First-principles data

[a mean-field microkinetic model on rev-vdW-DF2 (worse than guessing on published processes)] thermal (plasma-free) ALD of Rh on Rh(111), RhH(PF₃)₄ + H₂O₂ chemistry, doses: 10 Pa for 2 s then 100 Pa for 10 s, with 5 s purges (remark: this model missed its lab check; no growth of Rh, with solid RhO2 favoured; that may be false, as this functional puts deposition too far uphill; the precursor alone deposits more if its residues can form a compound): net growth per cycle (GPC) of Rh at 200 °C = 0.027 atoms/nm², net growth per cycle (GPC) of Rh at 300 °C = 0.023 atoms/nm², net growth per cycle (GPC) of Rh at 400 °C = 0.025 atoms/nm²